Simulation summary

rev-vdW-DF2 gives the band of the O-C stretch of CH3 bonded to O (mixed with the Si-O stretch of O bonded to C and Si; skeletal bend at Si bonded to four O; 8 modes per cell) on OCH3-terminated α-cristobalite SiO2(101) (4.9 OCH3/nm²) (1.6 nm² per periodic cell) a mean bond length ⟨r⟩ of the stretching bonds of 1.433 Å.
r2SCAN+rVV10 gives the band of the Si-H stretch of SiH bonded to three Si (3 modes per cell) at the reacting site after the step BH3(g) → BH2* + H* (at two bonded surface atoms (bare Si and bare Si)) on Si(110) slab with H atoms on the remaining surface sites (1.3 nm² per periodic cell) (remark: the product may have lower forms) a mean bond length ⟨r⟩ of the stretching bonds of 1.492 Å and a k∥ (Cartesian, interatomic, along the bond) of 16.0 eV/Å².